Computed values

TaZrB$_{4}$ (P6/mmm) by DFT-r2SCAN -> magnetization M 0.00 μ_B/atom
C14 Ni$_{3}$Ti$_{2}$Si by DFT-r2SCAN -> magnetization M 0.27 μ_B/atom
LuB$_{3}$ (Pmma) by DFT-r2SCAN -> magnetization M 0.00 μ_B/atom
Ta2Co (I4/mcm) by DFT-r2SCAN -> magnetization M 0.00 μ_B/atom
Fe$_{2}$Mn$_{3}$B$_{2}$ (I4$_{1}$/amd) by DFT-r2SCAN -> magnetization M 0.00 μ_B/atom
Al$_{3}$PtHo$_{2}$ (R$\bar{3}$m) by DFT-r2SCAN (remark: 4f moments left out) -> magnetization M 0.00 μ_B/atom
CoHf$_{6}$Ge$_{2}$ (P$\bar{6}$2m) by DFT-r2SCAN -> magnetization M 0.00 μ_B/atom
AlW$_{2}$ZrC$_{2}$ (P6$_{3}$/mmc) by DFT-r2SCAN -> magnetization M 0.00 μ_B/atom
Ta3Ru (P4/mmm) by DFT-r2SCAN -> magnetization M 0.00 μ_B/atom
CoTa$_{3}$B$_{5}$ (Amm2) by DFT-r2SCAN (remark: the magnetic order is undecided) -> magnetization M 0.00 μ_B/atom
TiBa$_{3}$O$_{5}$ (R3c) by DFT-r2SCAN -> magnetization M 0.00 μ_B/atom
eta-carbide-type Co$_{2}$Ti$_{4}$O by DFT-r2SCAN -> magnetization M 0.00 μ_B/atom
YHf2Zr6Al3 (P4mm) by DFT-r2SCAN -> magnetization M 0.00 μ_B/atom
lutetium orthoborate (LuBO$_{3}$) (P3$_{1}$) by DFT-r2SCAN -> magnetization M 0.00 μ_B/atom
CoHf$_{8}$Si$_{3}$ (P422) by DFT-r2SCAN -> magnetization M 0.00 μ_B/atom
iron monoaluminide (FeAl) (P4/mmm) by DFT-r2SCAN -> magnetization M 0.00 μ_B/atom
Ni$_{3}$CoSi$_{8}$ (Pm$\bar{3}$m) by DFT-r2SCAN -> magnetization M 0.00 μ_B/atom
tungstia (WO$_{3}$) (Pnma) by DFT-r2SCAN -> magnetization M 0.00 μ_B/atom
Be$_{3}$Ni$_{2}$Zr (Cmmm) by DFT-r2SCAN -> magnetization M 0.00 μ_B/atom
ReZrSi (P$\bar{6}$2m) by DFT-r2SCAN -> magnetization M 0.00 μ_B/atom
ordered Mg$_{0.6}$Zn$_{0.4}$InNS (Pmc2$_{1}$) by DFT-r2SCAN -> magnetization M 0.00 μ_B/atom
Ta$_{4}$C$_{2}$N (P6$_{3}$/mmc) by r2SCAN+rVV10 -> magnetization M 0.00 μ_B/atom
Al$_{2}$Cu$_{2}$Sr$_{3}$O$_{5}$S$_{2}$ (I4/mmm) by DFT-r2SCAN -> magnetization M 0.00 μ_B/atom
InK$_{4}$Br$_{4}$Cl (I4/m) by r2SCAN+rVV10 -> magnetization M 0.00 μ_B/atom